{"formula": "tetragonal PtCu2O4", "sg": "I41/a, no. 88", "xc": "r²SCAN", "density of states within about 0.4 eV of the Fermi energy [states/eV per atom]": 0.511}
{"formula": "Ti8C5", "sg": "R-3m", "xc": "PBEsol+SOC", "density of states within about 0.4 eV of the Fermi energy [states/eV per atom]": 0.505}
{"formula": "trigonal CsBiRe2O8", "sg": "P-3m1, no. 164", "xc": "LDA", "density of states within about 0.4 eV of the Fermi energy [states/eV per atom]": 0.446}
{"formula": "monoclinic RhCu3Al8", "sg": "C2, no. 5", "xc": "PBE", "density of states within about 0.4 eV of the Fermi energy [states/eV per atom]": 0.358}
{"formula": "monoclinic TiV3O8", "sg": "P2/m, no. 10", "case": "at 15 GPa", "xc": "rSCAN", "density of states within about 0.4 eV of the Fermi energy [states/eV per atom]": 0.389, "spin polarization around the Fermi energy [%]": 99.23, "maximum atom-resolved spin moment [μB]": 1.254}
{"formula": "monoclinic PdN6H12O4", "sg": "C2/m, no. 12", "case": "+3.6% biaxial strain in the (001) plane", "xc": "rev-vdW-DF2", "density of states within about 0.4 eV of the Fermi energy [states/eV per atom]": 0.234, "strain energy [meV per atom]": 1.376, "⟨σ∥⟩ (tension positive) [GPa]": 1.226}
{"formula": "monoclinic TaNbVN3", "sg": "Pm, no. 6", "case": "+2.4% biaxial strain in the (100) plane", "xc": "PBE", "density of states within about 0.4 eV of the Fermi energy [states/eV per atom]": 0.140, "strain energy [meV per atom]": 25.26, "⟨σ∥⟩ (tension positive) [GPa]": 16.18}
{"formula": "monoclinic CSi3", "sg": "Pm, no. 6", "xc": "PBEsol", "density of states within about 0.4 eV of the Fermi energy [states/eV per atom]": 0.188}
{"formula": "Pu2C3-type lanthanum sesquicarbide", "case": "-1.5% uniaxial strain along [111], other dimensions held", "xc": "PBE", "remark": "doubtful: the cells may differ in a second way, such as a distortion that only some of them made, so their differences needn't come from the stated change", "density of states within about 0.4 eV of the Fermi energy [states/eV per atom]": 0.620, "strain energy [meV per atom]": 0.196, "axial stress under uniaxial loading (tensile positive) [GPa]": -1.734}
{"formula": "cubic nickel indium sulfide (NiIn2S4)", "sg": "Fd-3m, no. 227", "case": "-2.25% uniaxial strain along [111], other dimensions held", "xc": "PBEsol", "density of states within about 0.4 eV of the Fermi energy [states/eV per atom]": 0.670, "spin polarization around the Fermi energy [%]": -19.31, "maximum atom-resolved spin moment [μB]": 0.583, "strain energy [meV per atom]": 3.873, "axial stress under uniaxial loading (tensile positive) [GPa]": -2.851}
{"formula": "tetragonal germanium (Ge)", "sg": "I4/mmm, no. 139", "case": "started as Immm", "xc": "PBEsol", "density of states within about 0.4 eV of the Fermi energy [states/eV per atom]": 0.454, "energy relative to the diamond cubic phase [meV per atom]": 255.4}
{"formula": "orthorhombic MnCoNi2", "sg": "Pmmm, no. 47", "xc": "PBE", "density of states within about 0.4 eV of the Fermi energy [states/eV per atom]": 1.248, "maximum atom-resolved spin moment [μB]": 2.782}
{"formula": "orthorhombic Ti2CoNiGe2", "sg": "Pmn21, no. 31", "case": "+1.2% biaxial strain in the (001) plane", "xc": "r²SCAN", "density of states within about 0.4 eV of the Fermi energy [states/eV per atom]": 0.680}
{"formula": "tetragonal Mn2CuAgIn8", "sg": "P422, no. 89", "xc": "PW91", "density of states within about 0.4 eV of the Fermi energy [states/eV per atom]": 0.483, "maximum atom-resolved spin moment [μB]": 3.578}
{"formula": "orthorhombic MgSb2", "sg": "Amm2, no. 38", "xc": "LDA", "density of states within about 0.4 eV of the Fermi energy [states/eV per atom]": 0.448, "total-energy difference E − E_P21/m [meV per atom]": 42.26}
{"formula": "triclinic Sc2Nb2AuAg", "sg": "P1, no. 1", "case": "Cm order", "xc": "PBEsol", "density of states within about 0.4 eV of the Fermi energy [states/eV per atom]": 0.805}
{"formula": "CdCo5O6", "sg": "P3m1", "case": "at 8 GPa", "xc": "PBE", "density of states within about 0.4 eV of the Fermi energy [states/eV per atom]": 0.797, "spin polarization around the Fermi energy [%]": -58.20, "maximum atom-resolved spin moment [μB]": 2.475}
{"formula": "monoclinic HfTa3Cr2C6", "sg": "C2, no. 5", "case": "spins alternating (001) planes", "xc": "r²SCAN", "density of states within about 0.4 eV of the Fermi energy [states/eV per atom]": 0.253, "maximum atom-resolved spin moment [μB]": 2.449}
{"formula": "hexagonal W2MoReS8", "sg": "P-6m2, no. 187", "case": "+3% shear strain between [1-100] and [0001]", "xc": "PBE+D3(BJ)", "density of states within about 0.4 eV of the Fermi energy [states/eV per atom]": 0.255, "strain energy [meV per atom]": 1.121, "tangential stress [GPa]": 0.666}
{"formula": "monoclinic HfZrNb2S8", "sg": "P2/m, no. 10", "xc": "BLYP", "density of states within about 0.4 eV of the Fermi energy [states/eV per atom]": 0.670}
{"formula": "monoclinic Hf3C2N", "sg": "C2/m, no. 12", "case": "+0.75% biaxial strain in the (010) plane", "xc": "vdW-DF-C09", "density of states within about 0.4 eV of the Fermi energy [states/eV per atom]": 0.196}
{"formula": "tetragonal Pd2NI", "sg": "P42, no. 77", "xc": "optB88-vdW", "density of states within about 0.4 eV of the Fermi energy [states/eV per atom]": 0.701}
{"formula": "monoclinic ordered W0.5Mo0.5Te2", "sg": "P21/m, no. 11", "case": "+0.8% biaxial strain in the (001) plane", "xc": "PBE+D3(BJ)", "density of states within about 0.4 eV of the Fermi energy [states/eV per atom]": 0.337, "strain energy [meV per atom]": 1.571, "⟨σ∥⟩ (tension positive) [GPa]": 1.289}
{"formula": "orthorhombic InCuO", "sg": "Cmme, no. 67", "xc": "LDA", "density of states within about 0.4 eV of the Fermi energy [states/eV per atom]": 0.162}